Calculated properties

Crystal; Symmetry; Case; measured; Functional; Remark; Result
a-TiO₂ (4.1 OH/nm²); -; "reaction C4H10O3P* + H2O → BuPO3H2 + OH* at a full inhibitor layer of butylphosphonic acid (bound by BuPO3H2 + OH* → PC4H10O3* + H2O; 3.4 per nm²), 1.46 nm² supercell, gas pressure 10 Pa"; -; transition-state theory on ωB97M-V//r2SCAN+rVV10; "r2SCAN+rVV10 missed its lab check on layers' densities and losses; an unconfirmed saddle; one patch of a glass that a learned potential made; the loss may only thin the layer; the products lie above the transition state; the saddle covers only an earlier part of the step; the saddle covers only part of the step; the top comes before the co-reactant splits; with estimated vibrations"; "log10(net TOF / s⁻¹) at 150 °C, without competing reactions -13.0; log10(net TOF / s⁻¹) at 250 °C, without competing reactions -10.2; log10(net TOF / s⁻¹) at 350 °C, without competing reactions -8.2; log10(net TOF / s⁻¹) at 450 °C, without competing reactions -6.8"
zincblende GaSb; -; germanium dopant on an antimony site (Ge_Sb); -; HSE06; not checked against measurements; "highest stable charge state 0.00 e; lower limit of the stable charge states -1 e"
free pair of neutral calcium and germanium atoms; -; interaction energy as a fraction of the bare internuclear repulsion, lowest state identified; -; scalar-relativistic r2SCAN; not checked against measurements; "V(r)/[Z₁Z₂e²/(4πε₀r)] at a separation of 1.1 Å 0.00823; V(r)/[Z₁Z₂e²/(4πε₀r)] at a separation of 1.2 Å 0.00588; V(r)/[Z₁Z₂e²/(4πε₀r)] at a separation of 1.3 Å 0.00419; V(r)/[Z₁Z₂e²/(4πε₀r)] at a separation of 1.4 Å 0.00298; V(r)/[Z₁Z₂e²/(4πε₀r)] at a separation of 1.5 Å 0.00212; V(r)/[Z₁Z₂e²/(4πε₀r)] at a separation of 1.6 Å 0.00150"
β-Ga₂O₃; C2/m, #12; iridium dopant on a gallium site (Ir_Ga), 4i site, CN = 6 (O), mean d = 2.00 Å; Ga2O3 (C2/m): defect level below the conduction band 2.25 eV (single crystal, for Ir, deep donor, Ir3+/Ir4+, Ga(II) site, optical threshold, photoinduced IR absorption); r2SCAN with HSE06 band edges; "spin-orbit coupling matters here, and is left out; less sure for a partly filled d or f shell; the host's gap may be too narrow"; "(+2/+1) defect level above the top of the valence band 1.26 eV; (+2/+1) defect level below the bottom of the conduction band 2.93 eV; (+1/0) defect level above the top of the valence band 2.43 eV; (+1/0) defect level below the bottom of the conduction band 1.76 eV"
GaN; P6₃mc, #186; Sn_N at the (0001) I2 stacking fault, net charge -1 e; -; PBEsol on r2SCAN geometries; not checked against measurements; dopant segregation energy at the site closest to the fault plane, taken from the side of the polar fault with the lower dopant energy, negative values meaning segregation is favored -0.025 eV
N on O's site in amorphous InGaZnO4 (cooled at 270 K/ps); -; at an O site originally bonded to Ga at 1.82 Å, In at 2.14 Å, In at 2.32 Å; -; HSE06; "a learned potential made the glass; not checked against measurements, and a related check on crystals missed; a single hole may be bound too weakly; one site in one model"; effective two-electron correlation energy (U_eff) -0.76 eV
an isolated pair of neutral Br and La atoms; -; lowest electronic state found, spin-unrestricted; -; scalar-relativistic MP2; unlike r2SCAN's; "net unpaired electron count at an internuclear distance of 2.2 Å 0.00; net unpaired electron count at an internuclear distance of 2.4 Å 0.00"
NH₂- and NH-terminated a-Si₃N₄ (rearranged structure); -; one impact of a neutral 15 eV Ar atom, normal impact, in-plane distance from the aim point 1.12 Å for N (depth 4.2 Å) and 0.41 Å for Si (depth 5.2 Å), sample at 0 K, depths referenced to the topmost host atom, negative outward; -; r2SCAN molecular dynamics; "one trajectory, not a mean; a learned potential made the glass"; "projectile depth in the 47.8 fs snapshot 2.73 Å; projectile depth in the 50.8 fs snapshot 2.92 Å; projectile depth in the 95.8 fs snapshot 3.73 Å; projectile depth in the 157.3 fs snapshot 2.54 Å; projectile depth in the 194.8 fs snapshot 1.54 Å; projectile depth in the 245.8 fs snapshot -0.05 Å"
a-Al₂O₃ (7.2 OH/nm²); -; reaction O-H* + SiH2Cl2 → O-SiH2Cl* + HCl, 1.11 nm² supercell, gas pressure 10 Pa; -; transition-state theory on r2SCAN+rVV10; "this method missed its lab check on sticking probabilities; includes a surface proton's move; one patch of a glass that a learned potential made; other bonds change too; the saddle covers only part of the step; the slab has a lower form"; "Arrhenius activation energy for reaction from the adsorbed state (250 °C) 0.18 eV; log10 of the prefactor of the reaction from the adsorbed state in s⁻¹ at 250 °C 12.7; base-10 logarithm of the unimolecular rate constant from the adsorbed state in s⁻¹ at 250 °C 11.0"
Ir; Fm-3m; free-standing 0.19 nm thick (100) film, 1 atomic layer; -; r2SCAN; "the relaxation wasn't fully converged; magnetic here, unlike the bulk, perhaps spuriously; functionals differ widely on its moments"; density of states at the Fermi level 1.51 states/(eV atom)
gaseous ZnEt(SiMe3); -; name: ethyl(trimethylsilyl)zinc; -; ωB97X-D3(BJ); -; "Hirshfeld charge on Zn 0.38 e; ethyl group Hirshfeld charge q(Et) -0.26 e; Hirshfeld charge on the trimethylsilyl ligand -0.13 e"
peroxide-type STH defect (q = +2) in a-InGaZnO (In/Ga/Zn = 1/1/2); -; located within a few Å of an O atom contributing to the VBM, whose bonds were originally 1.82 and 1.91 Å to Zn and 2.14 Å to In; -; HSE06; "a learned potential made the glass; not checked against measurements, and a related check on crystals missed; a single hole may be bound too weakly; one site in one model; its electronic state is unsure"; effective two-electron correlation energy (U_eff) -1.16 eV